Relaxed structures from a DFT study of MgCp2 adsorbed on hydroxylated bixbyite In2O3(111), with 3.4 bridging OH per nm²

They can include metastable forms and reference structures, such as a clean host or a free molecule. Learned potentials proposed many of the starting structures, and made any amorphous part.

A slab (C10H22In48MgO78), relaxed in r2SCAN+rVV10 with the first 49 atoms held:
159
Lattice="14.3236 0 0 -7.1618 12.4046 0 0 0 32" pbc="T T F"
H 4.276 0.312 5.001
H 11.913 3.546 5
H 5.291 8.563 5
H 0.086 6.326 5.257
H -1.729 9.163 5.256
H 1.632 9.319 5.257
O 4.125 0.157 5.938
O 12.12 3.493 5.937
O 5.232 8.755 5.94
O -0.043 6.332 6.211
O 1.694 9.202 6.211
O -1.659 9.272 6.21
O 3.449 5.996 6.622
O -3.696 6.417 6.621
O 0.241 12.394 6.621
O 8.838 3.029 6.812
O 5.363 3.233 6.812
O 7.277 6.14 6.812
O 10.528 0.131 6.859
O 2.008 3.218 6.858
O 8.942 9.053 6.859
In -1.904 5.331 7.169
In 3.492 8.091 7.17
In -1.595 11.385 7.169
In 3.666 1.933 7.328
In 7.031 1.986 7.265
In 10.812 2.209 7.328
In 9.084 5.096 7.264
In 5.364 5.319 7.264
In 7 8.26 7.328
In -0.003 8.269 7.389
In 1.7 5.216 7.525
In -3.497 8.32 7.525
In 1.79 11.269 7.525
In 0.347 2.245 7.673
In -5.394 10.978 7.673
In 5.04 11.583 7.672
O 1.87 0.644 7.817
O 12.826 1.298 7.816
O 6.782 10.46 7.818
O -0.257 4.351 8.133
O 3.517 10.007 8.134
O -3.268 10.448 8.133
O 5.279 0.783 8.196
O 11.002 4.181 8.196
O 5.197 7.437 8.195
O -1.653 7.294 8.305
O 1.667 7.327 8.305
O -0.021 10.185 8.306
O 7.335 2.235 9.331
O 5.461 4.937 9.323
O 8.727 5.183 9.34
O 3.478 2.359 9.517
O 7.451 8.205 9.525
O 10.546 1.832 9.558
O 1.943 4.893 9.686
O -3.914 8.265 9.683
O 1.961 11.648 9.715
O 0.297 2.03 9.841
O -5.559 11.14 9.838
O 5.258 11.649 9.851
In 2.057 0.874 10.147
In 5.396 1.314 10.184
In 12.55 1.349 10.155
In 10.498 4.029 10.21
In 5.575 7.071 10.203
In 6.888 10.181 10.16
In 0.007 4.157 10.305
In -3.583 10.327 10.307
In 3.57 10.333 10.342
In 7.164 4.115 10.363
In 8.768 1.177 10.538
In 3.819 4.233 10.455
In 1.795 6.942 10.462
In 8.906 6.972 10.463
In -2.064 7.39 10.455
In 0.264 10.471 10.453
O -0.292 6.262 10.771
O 1.904 9.03 10.807
O -1.621 9.53 10.76
O -1.92 3.393 10.928
O 5.197 9.043 10.944
O -3.269 12.392 10.93
O 6.869 0.09 11.077
O 10.84 5.908 11.135
O 3.779 6.416 11.11
O 5.599 3.043 11.384
O 8.885 3.25 11.396
O 7.002 6.014 11.374
O 1.643 1.002 12.286
O 12.687 0.961 12.302
O 7.214 10.469 12.284
O 0.279 3.972 12.482
O 3.326 4.084 12.458
O 9.032 7.463 12.465
O -3.893 10.185 12.466
O 3.604 10.681 12.54
O 9.08 0.732 12.671
O 0.315 10.282 12.691
O 1.507 6.983 12.776
O -1.871 7.625 12.779
In -0.332 6.069 12.959
In 2.051 9.102 13.033
In -1.781 9.679 12.967
In -1.658 3.107 13.082
In 5.381 9.398 13.108
In -3.733 12.354 13.08
In 7.135 0.04 13.205
In -7.129 12.391 13.192
In 3.517 6.068 13.308
In -3.661 6.34 13.329
In 10.971 0.208 13.45
In 7.286 6.283 13.45
In 1.889 2.956 13.47
In 8.935 2.953 13.477
In 5.201 3.182 13.452
In 8.76 9.284 13.45
O 3.819 8.125 13.73
O -1.88 11.631 13.739
O -1.975 5.09 13.796
O 7.012 2.115 13.904
O 10.909 2.362 13.945
O 8.954 5.04 13.899
O 5.475 5.235 13.896
O 3.654 1.847 14.04
O 6.936 8.29 14.041
O 5.607 11.38 14.344
O 0.039 1.949 14.393
O -5.462 11.418 14.383
O 2.182 4.809 14.699
O -4.082 8.134 14.688
H 2.952 10.28 15.199
H -0.082 1.964 15.349
H 5.519 11.442 15.302
H -5.397 11.553 15.334
C 1.901 10.116 15.423
H 0.969 12.181 15.55
O 10.589 0.232 15.625
H 2.394 4.755 15.636
H 1.856 7.905 15.632
H -4.207 7.998 15.632
C 1.315 8.841 15.628
C 0.874 11.099 15.648
H 10.757 1.181 15.705
C -0.046 9.031 15.942
C -0.307 10.405 15.978
H -0.753 8.246 16.175
H -1.257 10.873 16.186
Mg 2.65 11.636 17.089
H 4.717 10.009 18.631
C 3.898 10.69 18.811
H 12.059 0.28 18.876
C 3.993 12.098 18.949
H 2.139 9.321 18.951
C 2.539 10.323 18.998
C 9.856 0.198 19.205
C 1.797 11.502 19.24
H 9.599 1.233 19.378
H 0.734 11.554 19.423

A slab (C10H22In48MgO78), relaxed in r2SCAN+rVV10 with the first 49 atoms held:
159
Lattice="14.3236 0 0 -7.1618 12.4046 0 0 0 32" pbc="T T F"
H 4.276 0.312 5.001
H 11.913 3.546 5
H 5.291 8.563 5
H 0.086 6.326 5.257
H -1.729 9.163 5.256
H 1.632 9.319 5.257
O 4.125 0.157 5.938
O 12.12 3.493 5.937
O 5.232 8.755 5.94
O -0.043 6.332 6.211
O 1.694 9.202 6.211
O -1.659 9.272 6.21
O 3.449 5.996 6.622
O -3.696 6.417 6.621
O 0.241 12.394 6.621
O 8.838 3.029 6.812
O 5.363 3.233 6.812
O 7.277 6.14 6.812
O 10.528 0.131 6.859
O 2.008 3.218 6.858
O 8.942 9.053 6.859
In -1.904 5.331 7.169
In 3.492 8.091 7.17
In -1.595 11.385 7.169
In 3.666 1.933 7.328
In 7.031 1.986 7.265
In 10.812 2.209 7.328
In 9.084 5.096 7.264
In 5.364 5.319 7.264
In 7 8.26 7.328
In -0.003 8.269 7.389
In 1.7 5.216 7.525
In -3.497 8.32 7.525
In 1.79 11.269 7.525
In 0.347 2.245 7.673
In -5.394 10.978 7.673
In 5.04 11.583 7.672
O 1.87 0.644 7.817
O 12.826 1.298 7.816
O 6.782 10.46 7.818
O -0.257 4.351 8.133
O 3.517 10.007 8.134
O -3.268 10.448 8.133
O 5.279 0.783 8.196
O 11.002 4.181 8.196
O 5.197 7.437 8.195
O -1.653 7.294 8.305
O 1.667 7.327 8.305
O -0.021 10.185 8.306
O 7.313 2.249 9.323
O 5.456 4.946 9.32
O 8.714 5.217 9.319
O 10.555 1.843 9.515
O 3.477 2.335 9.528
O 7.447 8.223 9.525
O 1.942 4.88 9.682
O -3.903 8.288 9.695
O 1.948 11.645 9.696
O 0.29 2.013 9.846
O -5.542 11.128 9.86
O 5.251 11.641 9.854
In 2.054 0.864 10.164
In 5.411 1.296 10.199
In 12.535 1.339 10.171
In 10.502 4.046 10.202
In 5.568 7.079 10.203
In 6.886 10.188 10.175
In -0.001 4.132 10.302
In -3.551 10.326 10.332
In 3.556 10.329 10.34
In 8.765 1.21 10.441
In 7.165 4.144 10.357
In 3.818 4.224 10.444
In 1.786 6.93 10.455
In 8.903 6.99 10.457
In -2.061 7.392 10.456
In 0.257 10.492 10.463
O -0.302 6.233 10.746
O 1.876 9.03 10.812
O -1.598 9.537 10.82
O -1.936 3.378 10.945
O 5.191 9.044 10.956
O -3.254 12.38 10.964
O 6.86 0.071 11.147
O 10.82 5.922 11.115
O 3.777 6.42 11.111
O 5.599 3.056 11.352
O 8.882 3.341 11.371
O 7.001 6.042 11.373
O 12.648 0.932 12.316
O 1.64 0.962 12.306
O 7.192 10.476 12.319
O 9.176 0.878 12.429
O 3.329 4.073 12.448
O 0.264 3.927 12.476
O 9.031 7.503 12.458
O 3.58 10.645 12.537
O -3.798 10.204 12.556
O 1.498 6.938 12.729
O -1.893 7.577 12.723
O 0.347 10.28 12.774
In -0.347 6.013 12.923
In 2.042 9.065 13.031
In -1.69 3.048 13.106
In 5.345 9.398 13.118
In -1.702 9.62 13.062
In -3.695 12.331 13.092
In 7.151 12.395 13.219
In 7.384 0.045 13.28
In 3.511 6.049 13.301
In 10.65 6.331 13.302
In 1.895 2.931 13.442
In 8.979 2.96 13.446
In 5.243 3.181 13.413
In 7.286 6.295 13.445
In 10.837 0.177 13.479
In 8.764 9.297 13.474
O -1.998 5.051 13.771
O 3.773 8.119 13.774
O 7.051 2.128 13.863
O 8.96 5.056 13.886
O 5.478 5.235 13.879
O 3.699 1.828 13.965
O 10.902 2.275 14.037
O 6.915 8.3 14.045
O -1.773 11.624 13.988
O 0.055 1.929 14.406
O -5.5 11.391 14.407
O 5.462 11.46 14.416
O 2.183 4.777 14.675
O -4.087 8.124 14.71
O 1.874 12.139 14.729
H 1.367 7.521 15.053
H -1.322 7.568 15.164
H 1.778 11.405 15.349
H -0.081 1.949 15.359
C 0.765 8.334 15.438
H 5.538 11.355 15.371
H -5.392 11.494 15.359
C -0.65 8.348 15.493
H 2.293 4.777 15.63
H -4.288 7.917 15.628
Mg -1.75 11.616 15.94
H 2.83 0.865 16.06
C 1.247 9.399 16.224
H 5.118 2.155 16.445
C -1.033 9.404 16.353
H 2.291 9.601 16.427
C 3.614 0.535 16.724
H -2.025 9.486 16.791
C 0.148 10.066 16.794
C 4.829 1.234 16.928
H 0.209 10.85 17.537
C -3.537 11.789 17.553
H -4.328 11.057 17.652
C 5.585 0.519 17.889
H 6.554 0.808 18.271
C -2.321 11.785 18.277
H -2.011 11.034 18.988

A slab (C10H22In48MgO78), relaxed in r2SCAN+rVV10 with the first 49 atoms held:
159
Lattice="14.3236 0 0 -7.1618 12.4046 0 0 0 32" pbc="T T F"
H 4.276 0.312 5.001
H 11.913 3.546 5
H 5.291 8.563 5
H 0.086 6.326 5.257
H -1.729 9.163 5.256
H 1.632 9.319 5.257
O 4.125 0.157 5.938
O 12.12 3.493 5.937
O 5.232 8.755 5.94
O -0.043 6.332 6.211
O 1.694 9.202 6.211
O -1.659 9.272 6.21
O 3.449 5.996 6.622
O -3.696 6.417 6.621
O 0.241 12.394 6.621
O 8.838 3.029 6.812
O 5.363 3.233 6.812
O 7.277 6.14 6.812
O 10.528 0.131 6.859
O 2.008 3.218 6.858
O 8.942 9.053 6.859
In -1.904 5.331 7.169
In 3.492 8.091 7.17
In -1.595 11.385 7.169
In 3.666 1.933 7.328
In 7.031 1.986 7.265
In 10.812 2.209 7.328
In 9.084 5.096 7.264
In 5.364 5.319 7.264
In 7 8.26 7.328
In -0.003 8.269 7.389
In 1.7 5.216 7.525
In -3.497 8.32 7.525
In 1.79 11.269 7.525
In 0.347 2.245 7.673
In -5.394 10.978 7.673
In 5.04 11.583 7.672
O 1.87 0.644 7.817
O 12.826 1.298 7.816
O 6.782 10.46 7.818
O -0.257 4.351 8.133
O 3.517 10.007 8.134
O -3.268 10.448 8.133
O 5.279 0.783 8.196
O 11.002 4.181 8.196
O 5.197 7.437 8.195
O -1.653 7.294 8.305
O 1.667 7.327 8.305
O -0.021 10.185 8.306
O 7.314 2.244 9.333
O 5.472 4.97 9.341
O 8.713 5.225 9.332
O 10.535 1.823 9.522
O 3.491 2.364 9.517
O 7.465 8.215 9.548
O 1.948 4.888 9.685
O -3.906 8.268 9.705
O 1.929 11.638 9.699
O 0.285 2.022 9.831
O -5.549 11.141 9.837
O 5.25 11.646 9.841
In 2.062 0.88 10.141
In 5.415 1.309 10.204
In 12.535 1.34 10.156
In 10.478 3.99 10.179
In 5.583 7.083 10.211
In 6.89 10.192 10.161
In -0.001 4.133 10.301
In -3.548 10.334 10.307
In 3.562 10.334 10.313
In 7.177 4.153 10.369
In 8.739 1.181 10.478
In 3.825 4.238 10.46
In 1.789 6.933 10.456
In 8.915 7.005 10.534
In -2.052 7.384 10.451
In 0.235 10.486 10.483
O -0.287 6.238 10.763
O 1.876 9.033 10.786
O -1.597 9.499 10.842
O -1.943 3.373 10.949
O 5.189 9.046 10.941
O -3.255 12.403 10.929
O 10.81 5.877 11.054
O 3.777 6.439 11.127
O 6.828 0.051 11.181
O 5.616 3.073 11.371
O 8.877 3.307 11.389
O 7.066 6.085 11.406
O 12.642 0.916 12.292
O 1.638 1.027 12.251
O 7.186 10.477 12.284
O -3.861 10.212 12.416
O 9.11 0.808 12.476
O 0.283 3.935 12.456
O 3.342 4.105 12.464
O 3.597 10.66 12.489
O -1.956 7.478 12.727
O 9.179 7.467 12.669
O 1.482 7.001 12.792
O 0.33 10.237 12.811
In -0.322 5.991 12.945
In 2.097 9.112 12.963
In -1.659 2.983 13.107
In 5.378 9.417 13.107
In -1.812 9.541 13.094
In -3.715 12.348 13.057
In 0.007 0.005 13.174
In 10.698 6.066 13.171
In 3.506 6.073 13.329
In 1.908 2.936 13.436
In 5.244 3.184 13.44
In 0.128 12.368 13.358
In 10.832 0.151 13.474
In 8.946 2.868 13.456
In 7.318 6.296 13.494
In 8.792 9.39 13.494
O -1.954 4.962 13.797
O 3.79 8.153 13.762
O 7.022 2.063 13.905
O 8.968 4.973 13.885
O 5.5 5.249 13.881
O 3.706 1.84 13.961
O 10.893 2.234 14.029
O 6.966 8.322 14.021
O -1.923 11.518 14.019
O -5.506 11.506 14.284
O 0.034 1.955 14.369
O 5.472 11.442 14.381
H 0.02 8.193 14.494
O 2.176 4.788 14.66
O 1.923 11.916 14.728
O -3.846 9.33 14.955
H -0.058 1.921 15.329
C -0.62 8.532 15.299
H 5.582 11.321 15.331
H -5.479 11.709 15.252
H -3.75 8.569 15.542
H 2.162 4.85 15.619
H 1.905 12.123 15.667
H -1.819 6.704 15.777
H 0.33 10.485 15.792
Mg -2.68 10.746 15.785
C -1.489 7.698 16.058
C -0.38 9.714 16.055
H 2.71 1.516 16.203
C 2.613 0.595 16.759
H 0.417 0.253 16.888
C -5.734 12.33 17.107
C -1.828 8.378 17.225
C -1.145 9.63 17.232
C -3.457 12.258 17.291
H 4.708 0.255 17.418
C -5.396 11.181 17.86
H -2.493 8.023 17.999
H -1.129 10.341 18.047
C -4.01 11.142 17.998
H 8.232 10.46 18.266
H -3.459 10.424 18.587

A slab (C10H22In48MgO78), relaxed in r2SCAN+rVV10 with the first 49 atoms held:
159
Lattice="14.3236 0 0 -7.1618 12.4046 0 0 0 32" pbc="T T F"
H 4.276 0.312 5.001
H 11.913 3.546 5
H 5.291 8.563 5
H 0.086 6.326 5.257
H -1.729 9.163 5.256
H 1.632 9.319 5.257
O 4.125 0.157 5.938
O 12.12 3.493 5.937
O 5.232 8.755 5.94
O -0.043 6.332 6.211
O 1.694 9.202 6.211
O -1.659 9.272 6.21
O 3.449 5.996 6.622
O -3.696 6.417 6.621
O 0.241 12.394 6.621
O 8.838 3.029 6.812
O 5.363 3.233 6.812
O 7.277 6.14 6.812
O 10.528 0.131 6.859
O 2.008 3.218 6.858
O 8.942 9.053 6.859
In -1.904 5.331 7.169
In 3.492 8.091 7.17
In -1.595 11.385 7.169
In 3.666 1.933 7.328
In 7.031 1.986 7.265
In 10.812 2.209 7.328
In 9.084 5.096 7.264
In 5.364 5.319 7.264
In 7 8.26 7.328
In -0.003 8.269 7.389
In 1.7 5.216 7.525
In -3.497 8.32 7.525
In 1.79 11.269 7.525
In 0.347 2.245 7.673
In -5.394 10.978 7.673
In 5.04 11.583 7.672
O 1.87 0.644 7.817
O 12.826 1.298 7.816
O 6.782 10.46 7.818
O -0.257 4.351 8.133
O 3.517 10.007 8.134
O -3.268 10.448 8.133
O 5.279 0.783 8.196
O 11.002 4.181 8.196
O 5.197 7.437 8.195
O -1.653 7.294 8.305
O 1.667 7.327 8.305
O -0.021 10.185 8.306
O 7.316 2.248 9.33
O 5.479 4.975 9.34
O 8.711 5.228 9.33
O 10.533 1.82 9.521
O 3.49 2.363 9.52
O 7.468 8.217 9.548
O 1.952 4.889 9.682
O -3.905 8.271 9.707
O 1.929 11.637 9.701
O 0.288 2.019 9.833
O -5.543 11.138 9.84
O 5.255 11.645 9.84
In 2.062 0.875 10.144
In 5.418 1.313 10.201
In 12.535 1.339 10.151
In 10.476 3.987 10.176
In 5.589 7.087 10.21
In 6.896 10.195 10.166
In 0.001 4.133 10.295
In -3.538 10.332 10.314
In 3.565 10.335 10.312
In 7.182 4.156 10.368
In 8.736 1.178 10.479
In 3.83 4.243 10.451
In 1.792 6.935 10.454
In 8.919 7.007 10.535
In -2.05 7.389 10.453
In 0.232 10.484 10.492
O -0.283 6.236 10.756
O 1.885 9.033 10.782
O -1.942 3.371 10.94
O 5.199 9.049 10.946
O -1.599 9.502 10.858
O -3.252 12.403 10.925
O 10.8 5.875 11.046
O 3.782 6.447 11.12
O 6.831 0.059 11.175
O 5.619 3.08 11.363
O 8.879 3.307 11.39
O 7.075 6.093 11.411
O 12.637 0.913 12.289
O 1.638 1.003 12.265
O 7.197 10.481 12.296
O 0.287 3.93 12.447
O -3.853 10.22 12.433
O 9.104 0.812 12.481
O 3.348 4.121 12.454
O 3.608 10.664 12.486
O -1.967 7.461 12.7
O 9.191 7.478 12.683
O 1.487 7.002 12.785
O 0.343 10.241 12.799
In -0.32 5.991 12.936
In 2.104 9.12 12.958
In -1.661 2.974 13.093
In 5.388 9.419 13.108
In -3.688 12.345 13.052
In -0.004 0.007 13.18
In 10.701 6.056 13.161
In -1.814 9.527 13.151
In 3.507 6.082 13.323
In 1.914 2.943 13.415
In 5.254 3.202 13.428
In 0.124 12.37 13.359
In 10.821 0.148 13.477
In 8.946 2.87 13.458
In 7.326 6.306 13.499
In 8.82 9.393 13.515
O -1.952 4.944 13.774
O 3.796 8.16 13.761
O 3.71 1.853 13.911
O 7.022 2.078 13.909
O 8.971 4.976 13.885
O 5.504 5.264 13.879
O 10.892 2.23 14.032
O 6.983 8.334 14.039
O -1.88 11.544 14.003
O -5.54 11.493 14.322
O 0.033 1.952 14.372
H 0.034 8.264 14.389
O 5.462 11.448 14.388
O 2.177 4.786 14.651
O 1.912 11.897 14.726
O -3.789 9.464 15.029
C -0.675 8.494 15.177
H -0.1 1.952 15.326
H 5.549 11.325 15.34
H -5.346 11.572 15.268
H -1.759 6.542 15.432
H 2.17 4.839 15.611
H -3.608 8.671 15.555
H 1.884 12.079 15.67
C -1.467 7.504 15.836
H 2.584 1.055 15.873
Mg -2.589 10.929 15.875
H 0.221 10.388 15.962
C -0.461 9.56 16.113
H 5.166 1.486 16.305
C 3.195 0.484 16.555
C 4.564 0.744 16.808
C -1.775 7.973 17.106
C -1.15 9.235 17.285
C -4.383 11.841 17.415
H -5.379 11.425 17.499
H -2.386 7.467 17.841
C -2.174 12.267 17.823
H -1.158 9.813 18.194
C -3.274 11.452 18.192
H -1.182 12.229 18.251
H -3.272 10.676 18.942

A slab (C10H22In48MgO78), relaxed in r2SCAN+rVV10 with the first 49 atoms held:
159
Lattice="14.3236 0 0 -7.1618 12.4046 0 0 0 32" pbc="T T F"
H 4.276 0.312 5.001
H 11.913 3.546 5
H 5.291 8.563 5
H 0.086 6.326 5.257
H -1.729 9.163 5.256
H 1.632 9.319 5.257
O 4.125 0.157 5.938
O 12.12 3.493 5.937
O 5.232 8.755 5.94
O -0.043 6.332 6.211
O 1.694 9.202 6.211
O -1.659 9.272 6.21
O 3.449 5.996 6.622
O -3.696 6.417 6.621
O 0.241 12.394 6.621
O 8.838 3.029 6.812
O 5.363 3.233 6.812
O 7.277 6.14 6.812
O 10.528 0.131 6.859
O 2.008 3.218 6.858
O 8.942 9.053 6.859
In -1.904 5.331 7.169
In 3.492 8.091 7.17
In -1.595 11.385 7.169
In 3.666 1.933 7.328
In 7.031 1.986 7.265
In 10.812 2.209 7.328
In 9.084 5.096 7.264
In 5.364 5.319 7.264
In 7 8.26 7.328
In -0.003 8.269 7.389
In 1.7 5.216 7.525
In -3.497 8.32 7.525
In 1.79 11.269 7.525
In 0.347 2.245 7.673
In -5.394 10.978 7.673
In 5.04 11.583 7.672
O 1.87 0.644 7.817
O 12.826 1.298 7.816
O 6.782 10.46 7.818
O -0.257 4.351 8.133
O 3.517 10.007 8.134
O -3.268 10.448 8.133
O 5.279 0.783 8.196
O 11.002 4.181 8.196
O 5.197 7.437 8.195
O -1.653 7.294 8.305
O 1.667 7.327 8.305
O -0.021 10.185 8.306
O 7.295 2.254 9.328
O 5.418 4.937 9.33
O 8.704 5.189 9.312
O 10.553 1.841 9.532
O 3.464 2.353 9.545
O 7.451 8.221 9.518
O 1.947 4.896 9.724
O -3.906 8.268 9.674
O 1.957 11.647 9.687
O -5.565 11.122 9.835
O 0.3 2.044 9.857
O 5.252 11.644 9.854
In 2.052 0.844 10.118
In 5.397 1.288 10.201
In 12.546 1.346 10.175
In 10.491 4.027 10.2
In 5.591 7.071 10.19
In 6.874 10.183 10.16
In -0.011 4.179 10.346
In -3.58 10.316 10.293
In 3.553 10.322 10.331
In 7.139 4.131 10.354
In 8.915 6.971 10.428
In 0.269 10.493 10.449
In 8.749 1.199 10.458
In 3.803 4.22 10.523
In 1.792 6.939 10.492
In -2.049 7.374 10.454
O -1.61 9.54 10.732
O 1.899 9.018 10.823
O -0.273 6.262 10.855
O -3.271 12.37 10.929
O -1.926 3.385 10.952
O 5.183 9.027 10.956
O 6.868 0.083 11.112
O 10.828 5.905 11.088
O 3.82 6.411 11.154
O 7.022 6.03 11.335
O 5.535 3.058 11.379
O 8.862 3.319 11.37
O 1.622 0.879 12.248
O 12.655 0.949 12.324
O 7.175 10.48 12.3
O 9.044 7.467 12.433
O 9.131 0.847 12.463
O -3.895 10.178 12.463
O 3.579 10.647 12.504
O 0.278 3.961 12.565
O 3.263 4.12 12.614
O -1.932 7.631 12.694
O 0.34 10.267 12.685
O 1.615 6.96 12.786
In -1.772 9.675 12.91
In -1.709 3.077 13.112
In -0.315 6.164 13.12
In 2.019 9.109 13.09
In 5.359 9.456 13.096
In -3.675 12.274 13.086
In 7.132 12.369 13.23
In 7.315 -0.001 13.298
In 1.856 2.745 13.262
In 3.622 6.127 13.286
In 10.659 6.318 13.283
In 8.966 2.933 13.443
In 7.357 6.261 13.4
In 8.753 9.268 13.443
In 10.824 0.165 13.466
In 5.246 3.122 13.459
O -2.013 5.062 13.747
O 5.601 5.17 13.808
O -1.793 11.583 13.771
O 7.05 2.09 13.889
O 9 5.018 13.875
O 6.903 8.264 13.944
O 3.647 1.794 13.969
O 10.893 2.251 14.044
O 3.801 8.263 13.959
O 0.109 1.886 14.406
O -5.507 11.372 14.393
O 5.447 11.463 14.408
O -4.121 8.101 14.671
O 1.905 11.832 14.669
H -1.534 7.355 15.069
H -0.19 9.676 15.051
C -0.489 7.462 15.327
H -5.424 11.468 15.348
H 0.068 1.881 15.368
O 3.481 5.845 15.395
C 0.202 8.713 15.352
H 5.482 11.296 15.357
H 4.313 5.367 15.514
H -4.181 8.006 15.626
H 1.827 11.978 15.617
Mg 3.748 7.744 15.919
H 6.356 9.446 15.959
C 0.222 6.567 16.165
C 1.303 8.573 16.222
H -0.071 5.549 16.382
H 1.923 9.397 16.556
C 1.31 7.246 16.716
C 5.688 8.994 16.677
H 6.578 6.961 16.835
C 5.814 7.663 17.138
H 4.203 10.59 17.192
C 4.565 9.576 17.311
H 2.002 6.823 17.431
C 4.778 7.427 18.072
C 4.007 8.605 18.179
H 4.604 6.505 18.608
H 3.141 8.743 18.811

The free adsorbate (C10H10Mg), relaxed in r2SCAN+rVV10:
21
C10H10Mg
Mg -0.001 0 0.001
C -0.294 -1.564 -1.691
C 0.168 -0.363 -2.287
C -0.816 0.637 -2.078
C -1.886 0.054 -1.354
C -1.564 -1.306 -1.114
H 0.224 -2.511 -1.688
H 1.099 -0.236 -2.819
H -0.765 1.659 -2.424
H -2.794 0.554 -1.05
H -2.183 -2.024 -0.597
C 0.468 1.636 1.58
C -0.199 0.573 2.242
C 0.623 -0.579 2.161
C 1.799 -0.228 1.45
C 1.703 1.14 1.091
H 0.104 2.648 1.48
H -1.159 0.634 2.733
H 0.401 -1.549 2.58
H 2.629 -0.884 1.232
H 2.446 1.709 0.551
